Crystal & Symmetry & System & Theory & Remark & Electron effective mass [m_0] \\
\hline
C₁₀H₂₂MnN₄O₁₆P₄ & P1̄ & 2.5 GPa & rev-vdW-DF2+U & doubtful & 6.73 \\
SrGeF6 & Fm-3m & - & DFT-PBEsol & - & 0.67 \\
CdMg₇S₆Se₂ & P3m1 & - & LMBJ & - & 0.40 \\
cyclohexasulfur (S) & - & (0001)-plane biaxial strain: +2.25% & DFT (LDA) & - & 0.64 \\